First-principles data

formula, space group, case, theory, remark, result
amorphous InGaZnO4 with 6.9 OH per nm², -, "band of the Al-O stretch of O bonded to Al, Ga and In (mixed with the In-O stretch of O bonded to Al, Ga and In; the lower in wavenumber of 2 such; one mode per cell) at the reacting site after the step O-H* + O-AlMe2* → (O)2AlMe* + CH4 (earlier: AlMe3 monomer binds at O-H and loses Me as CH4), 1.2 nm² cell", rev-vdW-DF2, "such values missed their lab check in r2SCAN+rVV10; one small patch, and a learned potential made the glass; the product may have lower forms", harmonic frequency 553 cm^-1
"hydroxylated monoclinic HfO2(-111), with 2.3 terminal OH and 2.3 bridging OH per nm²", -, "reaction O-H* + FeCp2 → O-Fe(C5H5)* + CpH (first ligand exchange), 1.31 nm² cell", rev-vdW-DF2//r2SCAN+rVV10, not checked against measurements, "adsorption energy before reaction (negative if bound) -0.67 eV; reaction energy from separated reactants to separated products 1.73 eV; reaction energy at the most stable site found, from separated reactants to separated products 1.23 eV"
amorphous gallium-zinc oxide (1:5 Ga:Zn), -, "Ga atom (bonded to 4 O; 3.41 Å from the defect) at interstitial H (charge -1; as H on metal; nearest metals Zn at 1.7 Å, Zn at 1.8 Å, Zn at 2.9 Å, Zn at 3.0 Å and Ga at 3.1 Å)", r2SCAN meta-GGA, "not checked against measurements; a learned potential made the glass; usually not the lowest form at this charge; without the cell's charged background, about 0.2 eV higher per unit of positive charge; with the core hole its sign may differ", initial-state ΔBE(Ga 1s) vs. the Ga mean in the defect-free film 0.10 eV; initial-state chemical shift of the Ga 1s XPS binding energy from the same atom's defect-free value 0.14 eV
TS1 of aqueous Si-N bond scission by H2O in the SiN cluster model SiF₃-N(SiH₃)₂, -, "1 further explicit water, in pure water, associative path; at this point: Si-O forms", B3LYP-D4/C-PCM, the vibrations don't confirm a saddle, Si–N distance to the leaving group 1.682 angstrom; modulus of the imaginary frequency ω_i 24 cm^-1; interatomic distance r(Si-O) for the developing bond 2.729 angstrom; attack angle relative to the bond to the leaving group 80 degrees
Si dangling bond (backed by three O) with added F near the interface of SiO2 on Si(001) under 1.5% biaxial tension, -, "in the amorphous SiO₂, 3.6 Å away from interface 2", HSE06 hybrid DFT, "one site in one model; the site was built around H, so may be tight; a lower structure may be missing; not checked against measurements", "dissociation energy for release of a free F atom, defect charge q = 0 in both initial and final states 6.93 eV; F detachment energy to a free atom (electron chemical potential at the Si valence band top, positive if bound) 6.93 eV; E_bind (isolated F atom reference, E_F = E_V + E_g/2 of Si, > 0 if bound) 6.93 eV; binding energy relative to an isolated F atom with the Fermi level at the Si conduction band minimum (positive = bound) 6.93 eV"
MgO, -, "defect pair of substitutional lithium on the magnesium site and substitutional gallium on the magnesium site, charge +1, spin 1/2, about Cs symmetry, nucleus: O with 1 Ga at 1.99 Å, 4 Mg at 2.08 to 2.18 Å and 1 Li at 2.18 Å, 3.0 Å from the atom with the most spin, mean of 2 alike", r2SCAN on HSE06 geometries, "HSE06, which gave the structure, may spread the hole too far", ¹⁷O nuclear quadrupole coupling e²Qq/h -2.81 MHz; integrated spin magnetization in the atom's Voronoi volume 0.021 electrons
amorphous Ga-Zn oxide (Ga:Zn = 1:2), -, "Zn atom (bonded to 4 O at 1.91 to 2.03 Å), defect-free, quenched sample 6", r2SCAN with semicore states, "such values missed their lab check; a learned potential made the glass; the sign means little, as η is near 1", electric quadrupole interaction constant C_Q(⁶⁷Zn) -17.0 MHz
Cu, "Fm3̄m, #225", "Ge randomly substituted for Cu, 5.8 for every 100 atomic sites of the perfect crystal", DFT (PBEsol), -, density of states at the Fermi level 0.29 states/(eV atom)
amorphous gallium-zinc oxide (2:1 Ga:Zn), -, "H atom (of a hydroxyl; nearest O at 0.994 and 1.66 Å; its O has Ga at 1.86 Å (which has 5 O), Ga at 1.93 Å (5 O)) at interstitial H (charge -1; as a hydroxyl; nearest metals Ga at 2.4 Å, Ga at 2.4 Å, Ga at 2.7 Å, Zn at 2.8 Å and Ga at 3.1 Å)", r2SCAN meta-GGA, "such values missed their lab check, which had only other elements; a learned potential made the glass; metals trap two of the electrons; includes a lasting rearrangement of the glass", ²H quadrupole coupling C_Q (eQV_zz/h) 0.203 MHz; electric field gradient asymmetry parameter 0.10
"borophosphosilicate glass (Si₂₈B₆P₄O₇₅, B:P:Si = 3:2:14)", -, "reaction P-O + H2S → P-SH + H-O of one molecule with one P-O bond, single bond site chosen for a low-lying transition state (P–O, 1.58 Å), P attacked with 4 O bonded, O leaving with 1 P and 1 Si bonded at 131° to the bond, molecule in place but unreacted", r2SCAN+rVV10, the glass is a bond-switching model, atoms-in-molecules (AIM) charge on the P undergoing attack 3.77 e; q_Bader(leaving O) -1.60 e; q_Bader(S of the molecule) 0.09 e; atoms-in-molecules (AIM) net charge of the transferred hydrogen -0.01 e
monoclinic ZrO₂, "P2₁/c, #14", "defect pair of substitutional niobium on the zirconium site and substitutional gallium on the zirconium site, charge +1, spin 1/2, about C1 symmetry, nucleus: O with 1 Ga at 1.91 Å and 2 Zr at 2.04 to 2.15 Å, 2.74 Å from the atom with the most spin", HSE06 hybrid DFT, "a lower, rearranged state exists", oxygen-17 hyperfine interaction tensor eigenvalue closest to zero -0.09 MHz; principal component of A(¹⁷O) with the second-largest magnitude 0.10 MHz; ¹⁷O principal hyperfine coupling constant (largest in magnitude) -11.8 MHz; core-polarisation term of the isotropic ¹⁷O HFCC 2.98 MHz
"hydroxylated wurtzite ZnO(0001), with 5.6 bridging OH per nm²", -, "reaction OH* + phenol → OPh* + H2O (surface group's replacement), 1.08 nm² cell", HSE06-D3(BJ)//r2SCAN+rVV10, not checked against measurements; the polar slab has an unscreened field; the product isn't quite the equation's, "reaction energy from separated reactants to separated products -0.62 eV; reaction energy from separated reactants to adsorbed products, before desorption -1.97 eV; E_des of the gaseous product 1.35 eV"
the third transition state in the aqueous cleavage of the Mo-O bond of MoO2(OH)-OMoO2OH (a cluster model of MoO3) by HF2⁻, -, "4 further explicit waters, etchant at 1 mol/L, a path on which the metal first binds the new group; at this point: H transfer", ωB97M-V/SMD//B3LYP-D4, -, Wiberg bond order between the central Mo and the leaving O 0.25; IAO charge on the central Mo atom 1.96 e; IAO atomic charge on the departing O atom -0.86 e
Ga₂O₃, "R3̄c, #167", "corundum lattice, stretched along [21̄1̄0] with full lateral and shear relaxation", r2SCAN meta-GGA, not checked against measurements; approximate; only a few wavevectors were tested, Cauchy stress at the first lattice instability (elastic type) 24.8 GPa; tensile ε_eng at instability onset 10.7 %
"near-interfacial V_O defect with one S atom added, a-SiO₂ on a-InGaZnO₄", -, "in the amorphous SiO₂, 1.6 Å away from interface 1", TASK, one site in one model; one charge is only metastable; the same calculation in HSE06 missed its lab check, "trap energy E_T − E_V for the +2/0 transition, with respect to the a-InGaZnO₄ valence band -0.15 eV; trap energy E_T − E_V for the +1/0 transition, with respect to the a-InGaZnO₄ valence band -0.41 eV"
the gas-phase protolysis Ti(CH3)2Cp2 + HI → Ti(CH3)Cp2I + CH4, -, -, ωB97X-D3(BJ), -, entropy of the singlet transition state for step 1 of 2 relative to the separated reactants at 298 K and 1 bar -165.8 J/(mol K); change in zero-point energy from the free reactants to the transition state of step 1 of 2 on the singlet surface 5.5 kJ mol⁻¹